| Crystal | Space group | System | Theory | Cubic forces at classical thermal displacements percent of harmonic | Four phonon percent of heat carrying phonons scattering | Tunnelling percent of conductivity |
|---|---|---|---|---|---|---|
| Se2S | P1 | at 300 K | r2SCAN+rVV10 | 20 | 21 | 17 |
| In₅La₃O₁₂ | No. 230 | at 300 K | r2SCAN | 17 | 3 | 17 |
| PbRbPS₄ | No. 19 | at 300 K | r2SCAN+rVV10 | 18 | 16 | 37 |
| Rh₂Ca₃Ge₃O₁₂ garnet | - | at 600 K | r2SCAN | 22 | 6 | 26 |
| MoMnTeO₆ | No. 18 | at 300 K | r2SCAN+U+rVV10 | 14 | 14 | 19 |
| Mo₂Ca₃Si₃O₁₂ | No. 230 | at 600 K | r2SCAN+U | 20 | 7 | 32 |
| VSbO₅ | No. 15 | at 600 K | r2SCAN | 21 | 40 | 25 |